Calculated properties

1. Ge9C (Imm2, #44): DFT (PBE) (remark: doubtful) mean density of states in a window of roughly ±0.2 eV centred on EF 0.056 states/eV per atom
2. SnSi3C2Ge2 (Pm, #6), at 20 GPa: optB88-vdW mean density of states in a window of roughly ±0.2 eV centred on EF 0.212 states/eV per atom
3. Ga2NSb (P3m1), on the lattice of Ga2NAs: DFT (PBE) (remark: doubtful) mean density of states in a window of roughly ±0.2 eV centred on EF 0.232 states/eV per atom
4. TaGeC2 (P63mc): DFT (PBE) mean density of states in a window of roughly ±0.2 eV centred on EF 0.296 states/eV per atom, Voigt–Reuss–Hill shear modulus 81.47 GPa, Hill-averaged Young's modulus 208.4 GPa, C11 307.6 GPa, C12 89.22 GPa, C13 78.38 GPa